DFT results

[r2SCAN] Al–a-Al2O3 interface (remark: a learned potential made the glass; this method failed a lab check: effective work function on HfO₂): effective work function of the metal on the dielectric = 3.76 eV